amorphous InGaZnO4 of low density (5.24 g/cm³), O atom (bonded to 1 In, 1 Ga and 1 Zn; 3.90 Å from the defect) at interstitial H (charge -1; as a hydroxyl; nearest metals Zn at 2.4 Å, Ga at 2.6 Å, In at 2.6 Å, In at 2.7 Å and Ga at 2.9 Å) by r²SCAN (remark: such values missed their lab check; a learned potential made the glass; metals trap two of the electrons, and in HSE06 such forms are almost never as stable as charge +1) => ¹⁷O QCC (C_Q) 4.44 MHz, EFG asymmetry parameter η 0.45